DFT results

1. ScCoZn (space group P31m), Pt_Co (next to 6 Sc and 3 Zn), substituted fraction x = 1/9: r2SCAN+rVV10 substitution energy -2.33 eV